Sn<sub>2</sub>CSi (P-4m2, No. 115) | PW91 | mean atomic volume: 22.0 Å³/atom
SnSSe (Cm, No. 8), uniaxial [010] strain of +2%, laterally clamped | PBE+D3(BJ) | mean nearest-neighbour (NN) spacing: 2.634 Å | minimum distance from Sn to its nearest neighbors: 2.586 Å | first-shell Sn bond distance (max.): 2.732 Å
Ho<sub>5</sub>Co<sub>2</sub>Hg<sub>2</sub>In<sub>2</sub> (Pbam, No. 55) | GGA-PBE | lattice constant a: 7.859 Å | cell parameter along the b axis: 17.83 Å | lattice parameter c: 3.572 Å
La<sub>2</sub>Au<sub>3</sub>Sb (Pmm2, No. 25), (001) plane strained biaxially by -0.5% | GGA-PBE | mean atomic volume: 25.9 Å³/atom